Computed values

Sn adatom on Rh(110) / transition-state theory on PBEsol (remark: the same calculation in r2SCAN+rVV10 missed its lab check on barriers) / site-to-site jump frequency per path along the second-easiest direction at 25 °C 2.9e-11 s⁻¹ / site-to-site jump frequency per path along the second-easiest direction at 100 °C 1.1e-06 s⁻¹ / site-to-site jump frequency per path along the second-easiest direction at 250 °C 0.20 s⁻¹ / site-to-site jump frequency per path along the second-easiest direction at 400 °C 160 s⁻¹